First-principles data

Crystal & Symmetry & Method & Result \\
\hline
Sc₄Ni₂Cu₃ & P3̄m1 & r2SCAN & zz component of the Ni electric-field-gradient tensor in its principal axis system -1.52 ×10²¹ V/m²; asymmetry parameter η of the Ni EFG tensor 0.00; magnitude of C_Q(Ni) 5.94 MHz; highest NQR transition frequency for Ni 2.97 MHz \\
SrHfNi10 & Pmmm & r2SCAN & zz component of the Sr electric-field-gradient tensor in its principal axis system 5.07 ×10²¹ V/m²; asymmetry parameter η of the Sr EFG tensor 0.22; magnitude of C_Q(Sr) 37.4 MHz; highest NQR transition frequency for Sr 6.20 MHz; zz component of the Hf electric-field-gradient tensor in its principal axis system 24.2 ×10²¹ V/m²; asymmetry parameter η of the Hf EFG tensor 0.23 \\
SrPbMo2O8 & I-4m2 & r2SCAN & zz component of the Sr electric-field-gradient tensor in its principal axis system 3.53 ×10²¹ V/m²; asymmetry parameter η of the Sr EFG tensor 0.00; magnitude of C_Q(Sr) 26.1 MHz; highest NQR transition frequency for Sr 4.34 MHz; zz component of the Pb electric-field-gradient tensor in its principal axis system 6.99 ×10²¹ V/m²; asymmetry parameter η of the Pb EFG tensor 0.00 \\
Ca2AuN & R-3m & r2SCAN & zz component of the Ca electric-field-gradient tensor in its principal axis system 1.63 ×10²¹ V/m²; asymmetry parameter η of the Ca EFG tensor 0.00; magnitude of C_Q(Ca) 1.60 MHz; highest NQR transition frequency for Ca 0.344 MHz; zz component of the N electric-field-gradient tensor in its principal axis system 1.58 ×10²¹ V/m²; asymmetry parameter η of the N EFG tensor 0.00 \\
LiPuN₂ & I4₁/amd & r2SCAN & zz component of the Li electric-field-gradient tensor in its principal axis system 0.25 ×10²¹ V/m²; asymmetry parameter η of the Li EFG tensor 0.00; magnitude of C_Q(Li) 0.238 MHz; highest NQR transition frequency for Li 0.119 MHz; zz component of the N electric-field-gradient tensor in its principal axis system -1.56 ×10²¹ V/m²; asymmetry parameter η of the N EFG tensor 0.13 \\
SmNi₂Ge₂ & I4/mmm & r2SCAN & zz component of the Ni electric-field-gradient tensor in its principal axis system 0.55 ×10²¹ V/m²; asymmetry parameter η of the Ni EFG tensor 0.00; magnitude of C_Q(Ni) 2.14 MHz; highest NQR transition frequency for Ni 1.07 MHz; zz component of the Ge electric-field-gradient tensor in its principal axis system 8.52 ×10²¹ V/m²; asymmetry parameter η of the Ge EFG tensor 0.00 \\
Ti₄Ta₂Nb₂W & P1̄ & r2SCAN & zz component of the Ta electric-field-gradient tensor in its principal axis system 4.29 ×10²¹ V/m²; asymmetry parameter η of the Ta EFG tensor 0.84; magnitude of C_Q(Ta) 329 MHz; highest NQR transition frequency for Ta 65.1 MHz; zz component of the Nb electric-field-gradient tensor in its principal axis system -3.58 ×10²¹ V/m²; asymmetry parameter η of the Nb EFG tensor 0.25 \\
Sr2YWO6 & P21/c & r²SCAN+U & zz component of the W electric-field-gradient tensor in its principal axis system 17.4 ×10²¹ V/m²; asymmetry parameter η of the W EFG tensor 0.63 \\